1. a free-standing (211) film of 5 cation layers cut from antipolar orthorhombic (Pbca) ZrO2, indexed on a 10.1 × 5.3 × 5.1 Å cell, with 4 × (O replaced by NH) on each face per 91 Å² cell: LDA on r2SCAN+rVV10 geometries (remark: not checked against measurements; sensitive to the arrangement of H) magnitude of the difference between its faces' vacuum levels 0.00 eV
2. slab model of the orthorhombic Pbcn HfO2 (011) surface (free-standing, 8 cation layers), indexed on a 4.9 × 5.7 × 5.2 Å cell, with 2 H2O taken up on each face per 38 Å² cell: LDA on r2SCAN+rVV10 geometries (remark: not checked against measurements; sensitive to the arrangement of H) magnitude of the difference between its faces' vacuum levels 0.04 eV